Computed values

crystal; symmetry; functional; result
Fe₂V; Immm; MACE-MPA-0 (machine-learned potential); "Hill-averaged shear modulus G_H 75.56 GPa; E_VRH 197.5 GPa; ν_H 0.307; longitudinal sound velocity v_l (polycrystalline) 6.043 km s⁻¹; isotropic aggregate V_S 3.190 km s⁻¹; θ_D^el 462.2 K"
ZnNiY₂; P4/mmm; MACE-MPA-0 (machine-learned potential); "Hill-averaged shear modulus G_H 28.12 GPa; E_VRH 73.94 GPa; elastic stiffness c11 108.1 GPa; elastic stiffness c12 47.22 GPa; elastic stiffness c13 50.87 GPa; elastic stiffness c33 87.12 GPa"
BaB₂GeO₆; R3̄; MACE-MPA-0 (machine-learned potential); "Hill-averaged shear modulus G_H 49.60 GPa; E_VRH 128.6 GPa; elastic stiffness c11 256.8 GPa; elastic stiffness c12 71.90 GPa; elastic stiffness c13 72.85 GPa; elastic stiffness c33 100.2 GPa"
Al₂InNP₂; Imm2; GGA-PBEsol; "Hill-averaged shear modulus G_H 49.17 GPa; E_VRH 126.8 GPa; ν_H 0.289; H_V (empirical estimate) 7.424 GPa; longitudinal sound velocity v_l (polycrystalline) 6.661 km s⁻¹"
Sr₃SeTe₂; P3̄m1; PET-MAD-S 1.6 (machine-learned potential); "Hill-averaged shear modulus G_H 24.03 GPa; E_VRH 59.61 GPa; elastic stiffness c11 68.38 GPa; elastic stiffness c12 20.48 GPa; elastic stiffness c13 26.23 GPa; elastic stiffness c33 61.69 GPa"
HgCuAgSiSe₄; I4̄; PET-OMAD-S (machine-learned potential); "Hill-averaged shear modulus G_H 19.67 GPa; E_VRH 53.30 GPa; elastic stiffness c11 79.43 GPa; elastic stiffness c12 55.81 GPa; elastic stiffness c13 52.06 GPa; elastic stiffness c33 73.46 GPa"
SnInAu; R3̄m; MACE-MPA-0 (machine-learned potential); "Hill-averaged shear modulus G_H 16.70 GPa; E_VRH 45.83 GPa; elastic stiffness c11 81.49 GPa; elastic stiffness c12 48.40 GPa; elastic stiffness c13 49.94 GPa; elastic stiffness c33 77.53 GPa"
MoCaSr₂O₆; C2/m; SevenNet-0+D3(BJ) (machine-learned potential); "Hill-averaged shear modulus G_H 40.80 GPa; E_VRH 109.3 GPa; ν_H 0.339; longitudinal sound velocity v_l (polycrystalline) 5.896 km s⁻¹; isotropic aggregate V_S 2.909 km s⁻¹; θ_D^el 403.2 K"
Cd₆S₂Te₃Se; P1; SevenNet-l3i5+D3(BJ) (machine-learned potential); "Hill-averaged shear modulus G_H 12.03 GPa; E_VRH 33.26 GPa; ν_H 0.382; longitudinal sound velocity v_l (polycrystalline) 3.385 km s⁻¹; isotropic aggregate V_S 1.480 km s⁻¹; θ_D^el 159.7 K"
Zn₅S₂Se₂Te; R3m; MACE-MPA-0 (machine-learned potential); "Hill-averaged shear modulus G_H 24.46 GPa; E_VRH 63.95 GPa; elastic stiffness c11 88.67 GPa; elastic stiffness c12 41.03 GPa; elastic stiffness c13 32.05 GPa; elastic stiffness c33 110.4 GPa"
Zn₂HgMgTe₄; I4̄; PET-OMat-S (machine-learned potential); "Hill-averaged shear modulus G_H 17.01 GPa; E_VRH 44.31 GPa; elastic stiffness c11 52.06 GPa; elastic stiffness c12 30.71 GPa; elastic stiffness c13 30.19 GPa; elastic stiffness c33 49.96 GPa"
InCoCu2Sn8; I4/mmm; MACE-MPA-0 (machine-learned potential); "Hill-averaged shear modulus G_H 8.70 GPa; E_VRH 24.88 GPa; elastic stiffness c11 81.06 GPa; elastic stiffness c12 53.04 GPa; elastic stiffness c13 45.38 GPa; elastic stiffness c33 85.67 GPa"
PbSnFe₂; Imm2; SevenNet-l3i5 (machine-learned potential); "Hill-averaged shear modulus G_H 35.92 GPa; E_VRH 94.29 GPa; Γ-point frequency of the computational cell's topmost phonon branch 227.2 cm^-1; ΔE_mix vs. P6/mmm FeSn and P6/mmm FePb -15.83 meV atom⁻¹; ν_H 0.312; longitudinal sound velocity v_l (polycrystalline) 3.749 km s⁻¹"
PtCa₂O₄; Pbam; GGA-PBEsol; "Hill-averaged shear modulus G_H 59.28 GPa; E_VRH 154.1 GPa; ν_H 0.300; longitudinal sound velocity v_l (polycrystalline) 5.645 km s⁻¹; isotropic aggregate V_S 3.019 km s⁻¹"
Nb₃ZrC₃; R3m; MACE-MPA-0 (machine-learned potential); "Hill-averaged shear modulus G_H 50.24 GPa; E_VRH 140.3 GPa; elastic stiffness c11 408.7 GPa; elastic stiffness c12 157.1 GPa; elastic stiffness c13 142.4 GPa; elastic stiffness c33 342.1 GPa"
ordered Hg₀.₅Zn₀.₅S; Cm; PET-OMat-S (machine-learned potential); "Hill-averaged shear modulus G_H 23.52 GPa; E_VRH 62.17 GPa; ν_H 0.322; longitudinal sound velocity v_l (polycrystalline) 3.901 km s⁻¹; isotropic aggregate V_S 2.000 km s⁻¹; θ_D^el 233.5 K"